Computed values

DFT-PBEsol predicts that the Cl-decorated asymmetric Σ75 (3 -4 0)/(2 -11 10) grain boundary (52.2°) in bcc Mo (lowest-lying configuration found, 2.69 solute atoms nm⁻²) (remark: not checked against measurements; the solute changed the boundary's structure) has a segregation energy from its most stable site in bulk Mo (negative if bound) (mean per solute atom) of -2.72 eV.